{"formula": "F-43m SiC(100) on Pm-3m Ca3BiN(100)", "xc": "r²SCAN+rVV10", "work of separation [J/m2]": 2.55, "shortest nearest-neighbor distance across the interface [Å]": 1.64, "interface dipole barrier [eV]": 2.89}
{"formula": "Ag₂SO₄(011)/BAs(110) interface", "xc": "r²SCAN+rVV10 with HSE06 band edges", "valence band offset Ev(film) − Ev(substrate) [eV]": -1.83, "conduction band offset Ec(film) − Ec(substrate) [eV]": -0.426}
{"formula": "K₂SiF₆(110)/BaF₂(110) interface, lattice match 2", "xc": "r²SCAN+rVV10 with HSE06 band edges", "valence band offset Ev(film) − Ev(substrate) [eV]": -1.17, "conduction band offset Ec(film) − Ec(substrate) [eV]": 0.201}
{"formula": "Si₁₋ₓGeₓ (x = 0.96875)/ZnSe₁₋ₓTeₓ (x = 0.0625), strained to GaAs (110)", "xc": "HSE06 + spin-orbit coupling", "valence band offset Ev(first layer) − Ev(second layer) [eV]": 1.40, "calculated band gap Eg of the first layer [eV]": 0.720, "calculated band gap Eg of the second layer [eV]": 2.19}
{"formula": "F-43m GaSb(100) on Pm-3m PbTiO3(100)", "xc": "r²SCAN+rVV10 with HSE06 band edges", "valence band offset Ev(film) − Ev(substrate) [eV]": 2.69, "conduction band offset Ec(film) − Ec(substrate) [eV]": 0.599}
{"formula": "I-42m Cu2ZnGeS4(001) on Ia-3 Mg3P2(100)", "xc": "r²SCAN+rVV10 with HSE06 band edges", "valence band offset Ev(film) − Ev(substrate) [eV]": 0.405, "conduction band offset Ec(film) − Ec(substrate) [eV]": -0.165}
{"formula": "Pm-3m LaAlO3(110) on Pnma YCrO3(100)", "xc": "r²SCAN+rVV10", "work of separation [J/m2]": 3.73, "shortest nearest-neighbor distance across the interface [Å]": 1.93, "interface dipole barrier [eV]": 0.197}
{"formula": "Ti(0001) grown on Y₃Ge₄(001)", "xc": "r²SCAN+rVV10", "work of separation [J/m2]": 3.23, "shortest nearest-neighbor distance across the interface [Å]": 2.51, "work function of the film minus that of the substrate [eV]": 0.378}
{"formula": "Ti(0001) contact on Mg₂NF(001), lattice match 3", "xc": "r²SCAN+rVV10 with HSE06 band edges", "remark": "this method failed a lab check: a barrier's change between two metals on one substrate", "n-type Schottky barrier height [eV]": 1.01, "p-type Schottky barrier height [eV]": 2.66}
{"formula": "HfMo", "sg": "Pm-3m", "xc": "DFT (r2SCAN)", "volume per atom [Å3/atom]": 18.1}
{"formula": "TiS₂/ML WSi₂N₄ junction", "xc": "r²SCAN+rVV10", "Wad (unrelaxed) [J/m2]": 0.306, "out-of-plane spacing between the 2D layer and the electrode [Å]": 3.31, "contact work function [eV]": 5.91, "VL shift on addition of the two-dimensional layer [eV]": -0.713}
{"formula": "Cr(110) bonded to scheelite-type CaWO₄(112)", "xc": "r²SCAN+rVV10 with HSE06 band edges", "n-type Schottky barrier height [eV]": 0.777}
{"formula": "P42/mnm TaO2(110) on P-3m1 Cs2PtC2(10-10)", "xc": "r²SCAN+rVV10", "remark": "this method failed a lab check: work of separation", "work of separation [J/m2]": 0.319}
{"formula": "ZrSe₂(0001)/MoSe₂(0001) interface, lattice match 2", "xc": "r²SCAN+rVV10 with HSE06 band edges", "valence band offset Ev(film) − Ev(substrate) [eV]": -0.255, "conduction band offset Ec(film) − Ec(substrate) [eV]": -0.810}
{"formula": "Ba₂ZnAs₂(010) grown on HfGeO₄(001)", "xc": "r²SCAN+rVV10", "work of separation [J/m2]": 0.678, "shortest nearest-neighbor distance across the interface [Å]": 2.79, "interface dipole barrier [eV]": -1.02}
{"formula": "Tm₂O₂S(0001) grown on Si(100), lattice match 2", "xc": "r²SCAN+rVV10", "shortest nearest-neighbor distance across the interface [Å]": 1.80, "interface dipole barrier [eV]": -2.06}
{"formula": "CdO(100)/trigonal SiO₂(101̄1) interface, lattice match 2", "xc": "r²SCAN+rVV10 with HSE06 band edges", "valence band offset Ev(film) − Ev(substrate) [eV]": 1.53, "conduction band offset Ec(film) − Ec(substrate) [eV]": -5.45}
{"formula": "MgO₂H₂(0001)/tetragonal BaTiO₃(110) interface", "xc": "r²SCAN+rVV10 with HSE06 band edges", "valence band offset Ev(film) − Ev(substrate) [eV]": -0.0702, "conduction band offset Ec(film) − Ec(substrate) [eV]": 3.19}
{"formula": "Ni(001) bonded to wurtzite-type BeO(101̄0)", "xc": "r²SCAN+rVV10", "remark": "this method failed a lab check: a work of adhesion's change between two substrates", "work of separation [J/m2]": 1.11, "work of adhesion (capped at twice the metal surface energy) [J/m2]": 1.11, "contact angle [degrees]": 128, "experimental value": "Ni on BeO: work of adhesion = 0.965 J/m² (liquid metal, sessile drop)"}
{"formula": "F-43m CdTe(100) on P-4m2 HgCdTe2(001) [zincblende (100)]", "xc": "r²SCAN+rVV10 with HSE06 band edges", "valence band offset Ev(film) − Ev(substrate) [eV]": -0.210, "conduction band offset Ec(film) − Ec(substrate) [eV]": 0.649}
{"formula": "Pb(110) grown on ZrGeTe₄(010)", "xc": "r²SCAN+rVV10", "shortest nearest-neighbor distance across the interface [Å]": 2.99, "interface dipole barrier [eV]": -0.553}
{"formula": "β-Al0.5Ga1.5O3/β-Al0.75In0.25GaO3 on β-Al0.5Ga1.5O3(010)", "xc": "a dielectric-dependent hybrid + spin-orbit coupling", "conduction band offset Ec(second layer) − Ec(first layer) [eV]": 0.0240, "calculated band gap Eg of the first layer [eV]": 5.58, "calculated band gap Eg of the second layer [eV]": 5.61}
{"formula": "Fm-3m Rb2Se(111) on P4/mmm Ca3BN3(110)", "xc": "r²SCAN+rVV10", "work of separation [J/m2]": 0.366, "shortest nearest-neighbor distance across the interface [Å]": 2.90, "interface dipole barrier [eV]": -1.70}
{"formula": "Pt₃Sn(111)/ML GaS junction", "xc": "r²SCAN+rVV10 with HSE06 band edges", "remark": "this method failed a lab check: a barrier's change between two contacts, against spectra", "n-type Schottky barrier height [eV]": 1.24, "p-type Schottky barrier height [eV]": 2.03}